{"compound": "tetragonal rutile SnO2", "system": "point defect Mn(Sn), charge 0, spin 3/2, about D2h symmetry, nucleus: Sn with 6 O at 2.06 to 2.09 Å, 3.69 Å from the atom with the most spin, mean of 4 alike", "method": "r²SCAN on HSE06 geometries", "remark": "the isotropic part lacks core polarization", "isotropic ¹¹⁹Sn hyperfine coupling a [MHz]": -22.2, "axial ¹¹⁹Sn hyperfine coupling b (A∥ = a + 2b) [MHz]": -0.85}